Computed values

Compound & Space group & System & Theory & Average ¹⁷O isotropic shielding [ppm] & Range of ¹⁷O NMR shieldings across sites [ppm] \\
\hline
ordered Mg0.5Zn0.5O & Pmc2_1 & element: O & r2SCAN-L & 254 & 3 \\